Computed values

1. (101)-oriented α-cristobalite SiO2 with a single-silanol surface concentration of 4.9 × 10¹⁴ cm⁻², surface O atom (bonded to Si, and to Si of the adsorbate; 0.3 Å below the adsorbate-free surface's top heavy atom) beside the adsorbed product of the step O-Si(nPr)Cl2* + H → O-Si(nPr)Cl* + HCl (earlier: Si(nPr)Cl3 binds at O-H and loses Cl as HCl), surface coverage 0.61 nm⁻²: HSE06 ΔSCF on r2SCAN+rVV10 geometries (remark: its lab check passed, but had no case like this; the product may have lower forms) O 1s core ionization energy (relative to the vacuum level of the surface with no adsorbate, calibrated using one experimental peak) 537.79 eV, O 1s binding energy shift relative to the substrate peak -0.16 eV